Computed values

Crystal & Symmetry & Method & Bulk modulus [GPa] \\
\hline
lithium calcium orthosilicate & I-42m & r2SCAN & 103 \\
NiPdGe & P-62m & r2SCAN & 180 \\
TiZr₃N₄ & Cmmm & r2SCAN & 265 \\
InTl₂ & Cmmm & r2SCAN & 33 \\
As₈Se₃ & R-3m & r2SCAN+D4 & 38 \\
Ag₄TeSe₂ & C2/m & r2SCAN & 38 \\
Hf₄LuN₅ & R-3m & r2SCAN & 263 \\
potassium sulfhydrate & P2₁/m & r2SCAN & 16 \\
NbSeSCl₂ & C2/m & r2SCAN+rVV10 & 30 \\
ScHf4TaGe4 & Pm & r2SCAN & 142 \\
Pd3PtAl3Si & R3 & r2SCAN & 180 \\
rock salt radium sulphide & - & r2SCAN+rVV10 & 43 \\